Crystal, Symmetry, System, Method, Remark, Result
AuS2Tl(100) slab, P4/mbm, 3.7-Å-thick slab, r2SCAN, -, electron affinity 4.64 eV
CaYIr, F-43m, "(110) surface, 21.4 Å film", vdW-DF-cx, -, work function 2.34 eV
GeS2Se2Sn, P21/m, "freestanding sheet, 1 layer thick", HISS, doubtful, ionization potential 7.03 eV
CN2Nb2W, P-6m2, -, r2SCAN, -, lattice constant a 2.943 Å; lattice constant c 8.661 Å